DFT results

Crystal	Case	Functional	Remark	Result
an adlayer of NH3 on Al-terminated RuAl(100)	1.07 nm² cell	harmonic free energies on RPBE//rev-vdW-DF2	not checked against measurements; rough, and ignores reactions	equilibrium θ under NH3 (10 Pa, 200 °C) 0.0 per nm²; equilibrium θ under NH3 (10 Pa, 300 °C) 0.0 per nm²; equilibrium θ under NH3 (10 Pa, 400 °C) 0.0 per nm²
wz-Al0.67Sc0.33N with a cation-site La concentration of 8.33%	(0001) film at 0% biaxial strain, one quasi-random Al28Sc16La4N48 cell	LDA	not checked against measurements	unit-cell parameter a 3.308 Å; unit-cell dimension along the c axis 5.024 Å
N dangling bond (backed by two Si) near the interface of Si3N4 on the polar faces of Al0.25Ga0.75N	2.7 Å into the amorphous Si3N4 from interface 1, the metal face, (0001), of Al0.25Ga0.75N against Si3N4, total charge 0, reaction: N• + H2 → N-H + H	LC-ωPBE	one path at one site in one model; the dangling bond's spin starts on another atom; the released atom ends up bonded, not free; more than one step, with one saddle converged; not checked against measurements	ETS − E(DB⁰) − E(H2, gas) 1.30 eV
amorphous In-Ga oxide (In:Ga = 1:1)	O atom (bonded to 2 In and 1 Ga; 3.82 Å from the defect) at interstitial H (charge -1; as a hydroxyl; nearest metals Ga at 2.5 Å, Ga at 2.5 Å, Ga at 2.5 Å, In at 2.5 Å and Ga at 3.1 Å)	LAK on r²SCAN geometries	such values missed their lab check; a learned potential made the glass; metals trap two of the electrons, and in HSE06 such forms are almost never as stable as charge +1; includes a lasting rearrangement of the glass	¹⁷O NMR quadrupolar coupling parameter C_Q 5.50 MHz
Pd_4 cluster adsorbed on Ru(0001)	lowest form found, unreacted with the surface	RPBE	the same calculation in r2SCAN+rVV10 missed its lab check; a larger cell may hold a lower, longer shape	Eb/n relative to isolated adatoms (positive = attractive) 0.16 eV; binding energy of one atom to the rest of the adsorbed cluster, relative to an isolated adatom (positive if bound) 0.23 eV; per-atom atomization energy of the supported cluster, to free atoms and the bare surface 3.23 eV; energy required to break up into separate 2- and 2-atom clusters on the surface 0.35 eV
gas-phase dissociative ionization e⁻ + SnMeF2 → SnMeF + F⁺ + 2 e⁻	-	PBE0-D3(BJ)//ωB97X-D3(BJ)	not checked against measurements	thermochemical threshold at 0 K 20.97 eV
native oxide of tungsten, modeled as amorphous WO3 with 4.1 OH per nm²	reaction Ru(tmm)(CO)3 → Ru(tmm)(CO)2* + CO (Ru(tmm)(CO)3 = tricarbonyl(trimethylenemethane)ruthenium) at a full inhibitor layer of (dimethylamino)trimethylsilane (bound by SiMe3(NMe2) + H* → SiC3H9* + C2H7N; 2.7 per nm²), less one molecule per cell,, 1.46 nm² cell, gas at 10 Pa	transition-state theory on optB88-vdW//r²SCAN+rVV10	not checked against measurements; one patch of a glass that a learned potential made; with estimated vibrations	Arrhenius activation energy for product desorption into the gas phase at 250 °C 0.23 eV; common logarithm of k_des in s⁻¹ for the volatile product at 250 °C 11.9
wz-GaN:Sr,Zr with 12.5% Sr and 12.5% Zr as percentages of all cation sites	stress-free, one quasi-random Ga36Sr6Zr6N48 cell	r²SCAN+rVV10	not checked against measurements	open-circuit longitudinal sound velocity along the c axis 6.74 km/s
CH2CCHCH* + O* → CHCHCCH* + OH* on Rh(111)	-	RPBE//rev-vdW-DF2	not checked against measurements	reaction energy relative to isolated adsorbed species, without coadsorbate interactions 0.30 eV
a-InGaZnO4 at a low density of 4.75 g/cm³	In atom (bonded to 5 O; to 6 O without the defect; 2.41 Å from the defect) at an O vacancy holding one H (charge +1; as H on metal; the missing O was bonded to 2 In and 1 Ga; nearest metals Ga at 1.9 Å, In at 2.4 Å, In at 2.9 Å, Zn at 3.3 Å and Zn at 4.0 Å)	r2SCAN	not checked against measurements; a learned potential made the glass; without the cell's charged background, about 0.2 eV higher per unit of positive charge; with the core hole its sign may differ	initial-state contribution to the In 1s binding energy shift from the average over In atoms in the defect-free film 0.47 eV; initial-state contribution to the In 1s binding energy shift, referenced to the same atom with no defect present 0.08 eV
aqueous half-reaction [RuO2F2(H2O)] + H2O + 2 H⁺ + 2 e⁻ ⇌ [RuF2(OH)2(H2O)2]	-	LC-ωPBE-D3(BJ)/SMD//B3LYP-D4 with no outer waters	the same calculation in ωB97M-V/SMD missed its lab check; the method's mean absolute error on like measurements is 0.44 V	standard reduction potential vs. SHE 1.48 V
diamond cubic elemental silicon	interstitial Ti atom, charge +1, spin 3/2, about Td symmetry, nucleus: Si with 4 Si at 2.36 Å, 6.1 Å from the atom with the most spin, mean of 24 alike	PBEsol on HSE06 geometries	-	net spin within the atom's Voronoi cell 0.010 electrons